First-principles data

crystal	symmetry	case	theory	result
Pt<sub>3</sub>Sc<sub>2</sub>Ti<sub>3</sub>Y	No. 38	-	SevenNet-l3i5 (machine-learned potential)	transverse speed of sound in a polycrystal 1.501 km/s; elastic Debye temperature 188.2 K
CaLa<sub>4</sub>Zn<sub>5</sub>	No. 123	(110)-oriented surface, 7.8 Å film	vdW-DF2	work function 3.5 eV